First-principles data

Formula, Symmetry, Functional, Holes' distance to the next band at their edge [eV]
Hf3PbO8, P2, "a calculation of effective masses (r2SCAN on HSE06's structure, without spin-orbit coupling)", 0.22
Li2CdPO3N, Pmn21, "a calculation of effective masses (r2SCAN on HSE06's structure, without spin-orbit coupling)", 0.00
Ga3BN4, Cm, "a calculation of effective masses (r2SCAN on HSE06's structure, without spin-orbit coupling)", 0.23
AuLi2PO4, Pmn2_1, "a calculation of effective masses (r2SCAN on HSE06's structure, without spin-orbit coupling)", 0.03
beta-GaLiO2, -, "a calculation of effective masses (r2SCAN on HSE06's structure, without spin-orbit coupling)", 0.09
InMg2PN4, Pmn2_1, "a calculation of effective masses (r2SCAN on HSE06's structure, without spin-orbit coupling)", 0.61